| compound | case | theory | remark | ⁶⁷Zn C_Q [MHz] |
|---|---|---|---|---|
| a-InGaZnO₄ at a low density of 5.24 g/cm³ | Zn atom (bonded to 4 O at 1.90 to 2.05 Å), defect-free, quenched sample 1 | LAK on r²SCAN geometries | such values missed their lab check; a learned potential made the glass | 25.8 |